DFT results

Within r2SCAN+rVV10, a surface O atom (bonded to H and 3 Zn; donating an H bond to O; 1.6 Å below the adsorbate-free surface's top heavy atom) beside reacted MoF6 (turned into F6MoO (with O from the slab, on Zn)) on hydroxylated wurtzite ZnO(10-10) with 3.0 terminal OH, 3.0 bridging OH and 3.0 H₂O per nm² (coverage = 0.75/nm2) (remark: other products may be lower) is found to have a bonded O–H distance of 0.98 Å, a shortest O-Zn bond distance of 2.00 Å, a longest O–Zn bond length of 2.04 Å and a length of the hydrogen bond donated to oxygen, measured between H and the acceptor of 1.86 Å. An O atom (in HOZn; bonded to H and Zn; accepting an H bond from O) of the adsorbed product of the step O-ZnEt* + H2O → O-Zn(OH)* + C2H6 (earlier: ZnEt2 binds at O-H and loses Et as C2H6) on hydroxylated bixbyite In2O3(111), with 3.4 bridging OH per nm² (coverage 0.56 per nm²) was studied in r2SCAN+rVV10 (remark: the product may have lower forms), where its bonded O–H distance equals 0.96 Å, its bonded O–Zn distance equals 1.82 Å, its H···acceptor distance of the hydrogen bond accepted from O equals 1.90 Å and its height along the surface normal, measured from the adsorbate-free slab's topmost heavy atom equals 2.1 Å. Within r2SCAN+rVV10, a surface O atom (bonded to H and Mg, and to Si of the adsorbate; donating an H bond to O; 0.7 Å above the adsorbate-free surface's top heavy atom) beside intact adsorbed SiH2Cl2 on hydroxylated MgO(111) (13.1 bridging OH/nm²) (coverage = 1.09/nm2) (remark: at best metastable, as a reacted form is lower; a bond of the surface opens) is found to have a bonded O–H distance of 1.00 Å, a bonded O–Mg distance of 2.43 Å, an O–Si bond length to the adsorbate of 1.70 Å and a length of the hydrogen bond donated to oxygen, measured between H and the acceptor of 1.76 Å. Within r2SCAN+rVV10, a surface O atom (bonded to H and Sn, and to Zn of the adsorbate; donating an H bond to O; 0.1 Å above the adsorbate-free surface's top heavy atom) beside the adsorbed product of the step O-ZnEt* + H2O → O-Zn(OH)* + C2H6 (earlier: ZnEt2 binds at O-H and loses Et as C2H6) on hydroxylated rutile SnO₂(110) with 4.7 terminal and 4.7 bridging OH per nm² (coverage = 0.78/nm2) (remark: the product may have lower forms) is found to have a bonded O–H distance of 0.98 Å, a bonded O–Sn distance of 2.06 Å, an O–Zn bond length to the adsorbate of 1.96 Å and a length of the hydrogen bond donated to oxygen, measured between H and the acceptor of 1.99 Å.